First-principles data

## Sc4Rh8Zn2InGa in I4/mmm
PET-OMat-S (machine-learned potential) results
elastic constant C44: 72.31 GPa
Poisson's ratio (Hill average): 0.304
longitudinal speed of sound in a polycrystal: 5.195 km/s
transverse speed of sound in a polycrystal: 2.756 km/s
elastic Debye temperature: 366.9 K